Computed values

Calculations on an O vacancy in amorphous In-Ga oxide (In:Ga = 1:1) (mean over samples, Fermi level at the conduction band minimum, against ½O2) with HISS (remark: a learned potential made the glass; not checked against measurements) yield a ΔEf(min) + ΔEm(long-range) for charge state +2 of 4.47 eV. With HSE06 on r²SCAN geometries, we obtain for a Ga atom (bonded to 4 O; 3.26 Å from the defect) at an O vacancy (charge +2; the missing O was bonded to 1 In and 3 Zn; nearest metals Zn at 2.1 Å, In at 2.2 Å, Zn at 2.7 Å, Zn at 2.8 Å and Ga at 3.3 Å) in amorphous InGaZnO4 with a low mass density of 5.53 g cm⁻³ (remark: such values missed their lab check; a learned potential made the glass) a gallium-71 quadrupolar coupling C_Q of -8.1 MHz. With DFT (r2SCAN), we obtain for a Zn atom (bonded to 5 O; 2.93 Å from the defect) at interstitial H (charge -1; as a hydroxyl; nearest metals Zn at 2.1 Å, In at 2.4 Å, Zn at 2.5 Å, Zn at 2.6 Å and Zn at 2.9 Å) in In-Ga-Zn oxide (amorphous, 5:1:6 metal atomic ratio) (remark: not checked against measurements; a learned potential made the glass; the structure isn't a minimum in HSE06; it may ionize in a larger cell; metals trap two of the electrons, and in HSE06 such forms are almost never as stable as charge +1; includes a lasting rearrangement of the glass; without the cell's charged background, about 0.2 eV higher per unit of positive charge; with the core hole its sign may differ) an initial-state Zn 1s binding energy relative to the average for zinc in the defect-free film of 0.16 eV and an initial-state Zn 1s core-level binding energy shift relative to the same atom in the defect-free structure of 0.15 eV. With r²SCAN+rVV10, we obtain for tricarbonyl(trimethylenemethane)ruthenium adsorbed on a full inhibitor layer of acetylacetone (enol) (bound by Hacac → C5H7O2* + H*; 2.6 per nm²), less one molecule per cell, on clean C54-TiSi2(001) (simulation cell cross-section 1.57 nm²) (remark: the slab has a lower form) a shortest distance from the molecule's C to the surface's Si of 1.92 Å, a shortest distance from the molecule's O to the surface's Ti of 2.00 Å, a vertical position of the precursor's Ru atom relative to the topmost non-hydrogen atom of the unperturbed layer, positive above of -1.2 Å and a net charge of the adsorbed molecule by Bader charge analysis of -2.35 e. Calculations on the surface reaction OH(ads) → H(ads) + O(ads) on Al/Ni-terminated NiAl(110) with rev-vdW-DF2 (remark: not checked against measurements) yield a reaction energy E_rxn, non-interacting separate adsorbates of -0.37 eV. With r²SCAN+rVV10, we obtain for a Hf atom (in C12H33HfN4; bonded to 4 N, and to 2 O of the surface) of reacted Hf(NEtMe)4 (turned into C12H33HfN4 (with H from the slab, on O)) on a-SiO2 (4.1 OH/nm²) (coverage = 0.69/nm2) (remark: one small patch, and a learned potential made the glass; the surface is metastable, as it has a lower form; other products may be lower) a length of the shortest hafnium–nitrogen bond of 2.04 Å, a longest Hf-N bond distance of 2.50 Å, a closest Hf–O contact distance to the surface of 2.22 Å, a length of the longest bond from hafnium to surface oxygen of 2.47 Å and a height above the topmost non-hydrogen atom of the adsorbate-free surface of 1.2 Å. With harmonic transition-state theory on r²SCAN+rVV10//rev-vdW-DF2, we obtain for the reaction Ta(CH3)3(NH3)Cl2* → Ta(CH3)2(NH3)Cl2* + CH3* on N-terminated ε-TaN(10-11) (remark: the same calculation in rev-vdW-DF2 missed its lab check on barriers; the barrier may be far too high, as the path may not begin at the reactant's lowest pose) a log10 of the rate constant of the forward reaction in s⁻¹ at 200 °C of 6.9, a log10 of the rate constant of the forward reaction in s⁻¹ at 300 °C of 8.1, a log10 of the rate constant of the forward reaction in s⁻¹ at 400 °C of 8.9 and a log10 of the reverse rate constant in s⁻¹ at 300 °C, per site at unit coverages of -7.3. Calculations on the reaction CF2CCHCCF* → CCCHCCF2* + F* on Al-terminated θ-CuAl2(001) with RPBE//rev-vdW-DF2 (remark: not checked against measurements) yield a reaction energy E_rxn, non-interacting separate adsorbates of -1.79 eV. Calculations on the Pt interstitial in β-N4Si3 (charge -1, spin 1/2, about C3h symmetry, nucleus: N with 3 Si at 1.74 to 1.77 Å, 2.55 Å from the atom with the most spin, mean of 3 alike) with DD-PBE0 on HSE06 geometries (remark: this charge is never the stable one) yield a ¹⁴N Fermi contact hyperfine constant of 13.4 MHz, a dipolar hyperfine coupling T of ¹⁴N (A∥ = A_iso + 2T) of 4.29 MHz, a quadrupolar coupling constant CQ for nitrogen-14 of -1.63 MHz and a spin density integrated over the atom's Voronoi cell of 0.081 electrons. Calculations on CH2CHCH2 adsorbed on Si-terminated CoSi2(111) with optB88-vdW//rev-vdW-DF2 (remark: the same calculation in rev-vdW-DF2 missed its lab check) yield an energy of formation from CH4(g) and H2(g) of 2.53 eV. Calculations on the gas-phase dissociative electron attachment e⁻ + Si(allyl)(OMe)3 → Si(OMe)3 + allyl⁻ with r²SCAN-D4//ωB97X-D3(BJ) (remark: not checked against measurements) yield a thermochemical threshold at 0 K of 2.70 eV. With ωB97X-D3(BJ), we obtain for gaseous Ni(OH)(acac) (name: (acetylacetonato)(hydroxo)nickel) a Ni Hirshfeld charge of 0.43 e, a charge on the hydroxy group from Hirshfeld population analysis of -0.26 e, a Hirshfeld partial charge on the acetylacetonate (acac) group of -0.18 e, a Hirshfeld atomic spin population of nickel of 1.65, a Hirshfeld spin population of the OH ligand of 0.20 and a Hirshfeld spin population on the acetylacetonato ligand of 0.15.